With HISS, we obtain for tetragonal Ag$_4$BC in P4/mmm, No. 123 (remark: doubtful: it includes the strain energy of another functional's geometry) an excess enthalpy over a mechanical mixture of Fm$\bar{3}$m Ag$_2$B and Fm$\bar{3}$m Ag$_2$C of -8.379 meV/atom.